First-principles data

Calculations on PbSnGa<sub>2</sub>Sr<sub>3</sub> in Imm2 (in the unit cell of Sr<sub>3</sub>Ga<sub>2</sub>SnGe) with r2SCAN yield a lowest optical phonon at the zone centre (negative if imaginary) of 44.57 cm⁻¹.

Calculations on spinel cadmium indate in Fd-3m (uniaxial strain ∥ [001]: -0.5%) with PBE0 yield a lowest optical phonon at the zone centre (negative if imaginary) of 88.89 cm⁻¹.

With optB88-vdW, we obtain for Hf2PS2 in R-3m a lowest optical phonon at the zone centre (negative if imaginary) of 77.01 cm⁻¹.

With PET-OMat-S (machine-learned potential), we obtain for Ga<sub>2</sub>AgPt<sub>2</sub> in P-3m1 a lowest optical phonon at the zone centre (negative if imaginary) of 67.34 cm⁻¹.